{"compound": "ordered In0.5Ga0.5S", "system": "sheet", "method": "HSE06@PBE", "calculated minimum direct band gap [eV]": 2.673}
{"compound": "cadmium iodide (CdI2)", "system": "sheet", "method": "DFT (LDA)", "calculated minimum direct band gap [eV]": 2.648}